First-principles data

compound & symmetry & system & theory & remark & result \\
\hline
amorphous InGaZnO4 of low density (5.53 g/cm³) & - & O atom (bonded to 2 Ga and 1 Zn; 3.08 Å from the defect) at an O vacancy holding two H (charge 0; as two H on metals; the missing O was bonded to 1 In, 1 Ga and 1 Zn; nearest metals Zn at 2.6 Å, In at 2.6 Å, Ga at 2.7 Å, Zn at 2.9 Å and Zn at 3.2 Å) & r2SCAN & such values missed their lab check; a learned potential made the glass & ¹⁷O NMR quadrupolar coupling parameter C_Q 5.19 MHz; EFG asymmetry parameter η 0.82 \\
Sn 2-atom cluster on α-cristobalite SiO$_{2}$(101) with 4.9 F per square nanometre & - & minimum-energy piled-up or vertical arrangement & r²SCAN+rVV10 & - & minimum intra-cluster Sn-Sn bond length 2.75 Å; d$_{min}$ to surface F 3.51 Å; Q$_{Bader}$ of the cluster 0.08 e; net spin magnetization of the cluster by Hirshfeld partitioning 1.9 Bohr magnetons; cluster adhesion energy referenced to the unrelaxed gas-phase cluster in its supported shape (positive means bound) 0.28 eV \\
gas-phase reaction PH2(OtBu) → PH2(OH) + Me2C=CH2 & - & - & transition-state theory on ωB97M-V//PBE0-D3(BJ) & not checked against measurements & log10 of the high-pressure-limit rate constant in s⁻¹ at 200 °C -10.5; log10 of the high-pressure-limit rate constant in s⁻¹ at 300 °C -6.1; log10 of the high-pressure-limit rate constant in s⁻¹ at 400 °C -3.0 \\
gaseous IrI2 & - & - & r²SCAN-D4//PBE0-D3(BJ) & spin-orbit coupling is treated only roughly & E(BS doublet) − E(quartet) 41.7 kJ/mol \\
NH$_{2}$/H-terminated Si(100)-(2×1) (one of each per dimer, all NH$_{2}$ on the same side of the dimer row) & - & C atom (in C5H8O2; bonded to 2 C and O) of reacted acetylacetone (enol) (inserted into a surface Si-Si bond), θ = 0.85 nm⁻² & HSE06 ΔSCF on r²SCAN+rVV10 geometries & other products may be lower & C 1s core-electron binding energy (CEBE) from the adsorbate-free substrate's vacuum level on a scale anchored to one measured line 290.40 eV \\
CH$_{3}$C(CH$_{3}$)CH$_{3}$* → CH$_{3}$CCH$_{3}$* + CH$_{3}$* on N/Ti-terminated TiN(100) & - & - & rev-vdW-DF2 & this method missed its lab check & activation energy from the adsorbed reactant 2.08 eV \\
boron nitride (BN) & F$\bar{4}$3m & 90° Shockley partial dislocation, b = 1/6⟨112⟩, line direction ⟨110⟩, slip plane (111), lowest-energy core found, periodic dislocation dipole, core separation 12 Å & r2SCAN & not checked against measurements & length of the most compressed B-N bond, N core 1.48 Å; max. B-N bond length, N core 1.69 Å \\
wurtzite Al$_{0.75}$Sc$_{0.25}$N alloyed with Ga at 16.7% of the cation sites & - & no applied stress, one SQS realization with cell contents Al$_{28}$Sc$_{12}$Ga$_{8}$N$_{48}$ & PBEsol & - & c-axis longitudinal speed of sound under open-circuit conditions 8.52 km/s \\
gaseous IrBr(CO)2 & - & name: bromodicarbonyliridium & binary-encounter-Bethe (BEB) theory on Hartree-Fock orbitals with an ωB97M-V threshold & not checked against measurements; Hartree-Fock's electronic state may differ from DFT's & 10 eV total electron ionisation (EI) cross-section 0.0919 Å²; 12 eV total electron ionisation (EI) cross-section 0.615 Å²; 15 eV total electron ionisation (EI) cross-section 2.25 Å²; 20 eV total electron ionisation (EI) cross-section 4.88 Å²; 30 eV total electron ionisation (EI) cross-section 9.12 Å²; 50 eV total electron ionisation (EI) cross-section 12.8 Å² \\
NiAl & Pm-3m & C migration by the interstitial mechanism, at the highest saddle for diffusion in three dimensions, C next to 2 Ni and 2 Al & r2SCAN & rough, from a coarse k-mesh & trace of the relaxation volume tensor 10.5 Å3 \\
dissociative electron attachment to gas-phase TaCl$_{2}$(OH) yielding Cl⁻ and TaCl(OH) & - & - & ωB97M-V//ωB97X-D3(BJ) & not checked against measurements; a ground state's spin is unsure; spin-contaminated & thermochemical reaction threshold ΔE(0 K) 1.48 eV \\
In⁺ formation from In(OAc)⁺ via OAc loss in the gas phase & - & - & ωB97M-V//ωB97X-D3(BJ) & not checked against measurements & energy change on dissociation at 0 K 1.39 eV \\
Al(CH$_{3}$)$_{3}$Br* → Al(CH$_{3}$)$_{2}$Br* + CH$_{3}$* on W(110) & - & - & harmonic transition-state theory on RPBE//rev-vdW-DF2 & a bond is so stretched that an adsorbate may be little more than its pieces; a reactant or product has no intact minimum & base-10 logarithm of the forward reaction rate constant in s⁻¹ at 200 °C 12.4; base-10 logarithm of the forward reaction rate constant in s⁻¹ at 300 °C 12.5; base-10 logarithm of the forward reaction rate constant in s⁻¹ at 400 °C 12.5 \\
solid W(C5Me5)(C4H6)(NO) (C4H6 has SMILES C=CC=C) & - & P21/c molecular solid, 4 f.u. in each primitive cell, hypothetical packing borrowed from the analogous molybdenum compound & r²SCAN-D4//rev-vdW-DF2 & the same calculation in rev-vdW-DF2 missed its lab check on differences between like compounds & electronic sublimation energy (no vibrational corrections) 109.7 kJ/mol; Δ$_{sub}$H at 298 K (approximated by static Δ$_{sub}$E − 2RT) 104.8 kJ/mol; D4 London dispersion contribution to the sublimation energy (no vibrations) 62.7 kJ/mol \\
clean (110)-oriented RuAl surface & - & C atom (bonded to 3 H and Si; one of 3 alike) of intact adsorbed SiMe3(OMe), θ = 1.00 nm⁻² & PBEsol ΔSCF on r²SCAN+rVV10 geometries & its lab check passed, but had no case like this; at best metastable, as a reacted form is lower; the hole is probably overscreened in this small cell; a charge-transfer final state, so the main line may lie higher & C 1s core-level binding energy relative to E$_{F}$ (calibrated against one experimental peak) 285.22 eV \\
tantalum(V) nitride (Ta$_{3}$N$_{5}$) & Cmcm & W interstitial (W$_{i}$) & HSE06 & a lower state may be missing; spin-orbit coupling matters here, and is left out; less sure for a partly filled d or f shell; a charge may not be stable; this method missed its lab check & charge-state transition level (5+/4+) referenced to the VBM 1.20 eV; charge-state transition level (5+/4+) under the CBM 1.07 eV \\